{"formula": "Ba-Ag-Au-Ga compound BaAgAu₂Ga", "sg": "#119", "xc": "r²SCAN", "unscreened Drude plasma frequency ħω_p [eV]": 4.92, "lowest principal unscreened plasma frequency [eV]": 3.90, "energy of the lowest plasmon mode [eV]": 9.45, "Q_LSP (−ε′/ε″) at 633 nm": 0.73, "fraction of incident sunlight absorbed by an opaque specimen [%]": 34, "daylight transmission at 10 nm thickness [%]": 35}
{"formula": "Ta-W-Ga compound Ta₂WGa₂", "sg": "#127", "xc": "r²SCAN", "unscreened Drude plasma frequency ħω_p [eV]": 2.51, "lowest principal unscreened plasma frequency [eV]": 2.11, "energy of the lowest plasmon mode [eV]": 20.16, "fraction of incident sunlight absorbed by an opaque specimen [%]": 44, "daylight transmission at 10 nm thickness [%]": 24, "hyperbolic window width [eV]": 0.00}
{"formula": "Pd2Pt4Cu", "sg": "C2/m", "xc": "r²SCAN", "unscreened Drude plasma frequency ħω_p [eV]": 4.17, "lowest principal unscreened plasma frequency [eV]": 3.70, "Q_LSP (−ε′/ε″) at 633 nm": 0.99, "fraction of incident sunlight absorbed by an opaque specimen [%]": 22, "daylight transmission at 10 nm thickness [%]": 19, "hyperbolic window width [eV]": 0.00}
{"formula": "Rh-Pt-Ag-Sn compound RhPtAgSn", "sg": "#216", "xc": "r²SCAN", "unscreened Drude plasma frequency ħω_p [eV]": 5.87, "energy of the lowest plasmon mode [eV]": 15.51, "Q_LSP (−ε′/ε″) at 633 nm": 0.24, "fraction of incident sunlight absorbed by an opaque specimen [%]": 41, "daylight transmission at 10 nm thickness [%]": 33, "interband ε_2 averaged over 800–2500 nm": 20}
{"formula": "Y2Ga3Al3", "sg": "Pmmm", "xc": "r²SCAN", "unscreened Drude plasma frequency ħω_p [eV]": 6.17, "lowest principal unscreened plasma frequency [eV]": 6.05, "energy of the lowest plasmon mode [eV]": 14.62, "Q_LSP (−ε′/ε″) at 633 nm": 0.01, "fraction of incident sunlight absorbed by an opaque specimen [%]": 34, "daylight transmission at 10 nm thickness [%]": 10}
{"formula": "Sc4Cu2GaAl", "sg": "R-3m", "xc": "r²SCAN", "unscreened Drude plasma frequency ħω_p [eV]": 3.08, "energy of the lowest plasmon mode [eV]": 13.76, "fraction of incident sunlight absorbed by an opaque specimen [%]": 49, "daylight transmission at 10 nm thickness [%]": 30, "hyperbolic window width [eV]": 0.00, "interband ε_2 averaged over 800–2500 nm": 22}
{"formula": "Ru2VIn", "sg": "P4/mmm", "xc": "r²SCAN", "unscreened Drude plasma frequency ħω_p [eV]": 3.05, "lowest principal unscreened plasma frequency [eV]": 2.04, "energy of the lowest plasmon mode [eV]": 14.35, "fraction of incident sunlight absorbed by an opaque specimen [%]": 42, "daylight transmission at 10 nm thickness [%]": 12, "hyperbolic window width [eV]": 0.00}
{"formula": "Sr₄Ge₅Si₂", "sg": "#10", "xc": "r²SCAN", "unscreened Drude plasma frequency ħω_p [eV]": 3.04, "lowest principal unscreened plasma frequency [eV]": 2.74, "energy of the lowest plasmon mode [eV]": 12.91, "fraction of incident sunlight absorbed by an opaque specimen [%]": 50, "daylight transmission at 10 nm thickness [%]": 31, "hyperbolic window width [eV]": 0.00}